With r²SCAN, we obtain for ScIr2SiB in I4mm a shear modulus of 121 GPa, a Young's modulus of 307 GPa, a Poisson ratio of 0.27, a density of 11.3 g/cm³, a hydrostatic bulk modulus of 219 GPa and a universal anisotropy index of 0.31.

Calculations on MoInSbO$_6$ in P4$_2$nm with r²SCAN yield a shear modulus of 90.1 GPa, a Young's modulus of 237 GPa, a Poisson ratio of 0.31, a density of 6.59 g/cm³, a hydrostatic bulk modulus of 208 GPa and a universal anisotropy index of 1.5.

Calculations on the titanium aluminum antimonide Ti$_5$AlSb$_2$ in I4/mcm with r²SCAN yield a shear modulus of 72.1 GPa, a Young's modulus of 181 GPa, a Poisson ratio of 0.26, a density of 5.95 g/cm³, a hydrostatic bulk modulus of 124 GPa and a universal anisotropy index of 0.16.

Calculations on Sb$_8$Se$_9$ in R$\bar{3}$m with r2SCAN+rVV10 yield a shear modulus of 21.1 GPa, a Young's modulus of 52.7 GPa, a Poisson ratio of 0.25, a density of 5.92 g/cm³, a hydrostatic bulk modulus of 30.7 GPa and a universal anisotropy index of 2.0.

With r2SCAN+U, we obtain for Mn$_2$P$_3$O$_{10}$ in P$\bar{1}$ a shear modulus of 20.0 GPa, a Young's modulus of 52.1 GPa, a Poisson ratio of 0.30, a density of 2.62 g/cm³, a hydrostatic bulk modulus of 35.6 GPa and a universal anisotropy index of 2.5.

Calculations on Pd8Ga2P in P4/mmm with r²SCAN yield a shear modulus of 60.2 GPa, a Young's modulus of 162 GPa, a Poisson ratio of 0.35, a density of 10.5 g/cm³, a hydrostatic bulk modulus of 179 GPa and a universal anisotropy index of 0.51.

With r²SCAN, we obtain for the scandium bismuth nitride Sc$_5$Bi$_3$N in P6$_3$/mcm a shear modulus of 38.0 GPa, a Young's modulus of 96.7 GPa, a Poisson ratio of 0.27, a density of 7.49 g/cm³, a hydrostatic bulk modulus of 70.6 GPa and a universal anisotropy index of 0.21.

With r²SCAN, we obtain for the lithium niobium oxide Li$_{11}$Nb$_{12}$O$_{36}$ in P1 a shear modulus of 65.6 GPa, a Young's modulus of 164 GPa, a Poisson ratio of 0.25, a density of 4.60 g/cm³, a hydrostatic bulk modulus of 110 GPa and a universal anisotropy index of 0.12.

Calculations on RbPbI3 in Pnma with r2SCAN+rVV10 yield a shear modulus of 7.6 GPa, a Young's modulus of 19.9 GPa, a Poisson ratio of 0.30, a density of 5.28 g/cm³, a hydrostatic bulk modulus of 16.5 GPa and a universal anisotropy index of 0.97.

With r²SCAN, we obtain for Y2Fe2Sn2C in C2/m a shear modulus of 44.1 GPa, a Young's modulus of 114 GPa, a Poisson ratio of 0.29, a density of 6.67 g/cm³, a hydrostatic bulk modulus of 90.0 GPa and a universal anisotropy index of 1.4.

Calculations on AgPdF6 in P-1 with r²SCAN yield a shear modulus of 15.4 GPa, a Young's modulus of 40.4 GPa, a Poisson ratio of 0.31, a density of 5.13 g/cm³, a hydrostatic bulk modulus of 34.5 GPa and a universal anisotropy index of 2.8.

Calculations on La3IrGa3Si2 in P-62m with r²SCAN yield a shear modulus of 41.7 GPa, a Young's modulus of 107 GPa, a Poisson ratio of 0.28, a density of 7.34 g/cm³, a hydrostatic bulk modulus of 79.2 GPa and a universal anisotropy index of 1.4.

With r²SCAN, we obtain for Sc8C4O in R-3m a shear modulus of 74.3 GPa, a Young's modulus of 182 GPa, a Poisson ratio of 0.23, a density of 3.45 g/cm³, a hydrostatic bulk modulus of 110 GPa and a universal anisotropy index of 0.59.

With r²SCAN, we obtain for Zr$_3$Pd$_3$Bi$_4$ intermetallic in I$\bar{4}$3d a shear modulus of 42.6 GPa, a Young's modulus of 113 GPa, a Poisson ratio of 0.33, a density of 10.7 g/cm³, a hydrostatic bulk modulus of 110 GPa and a universal anisotropy index of 0.00.

With r²SCAN, we obtain for Ba2ZnIn2 in C2/m a shear modulus of 14.8 GPa, a Young's modulus of 37.6 GPa, a Poisson ratio of 0.27, a density of 5.57 g/cm³, a hydrostatic bulk modulus of 27.3 GPa and a universal anisotropy index of 0.40.

Calculations on LaMgGa3 in Cmcm with r²SCAN yield a shear modulus of 38.1 GPa, a Young's modulus of 95.4 GPa, a Poisson ratio of 0.25, a density of 5.49 g/cm³, a hydrostatic bulk modulus of 63.2 GPa and a universal anisotropy index of 0.76.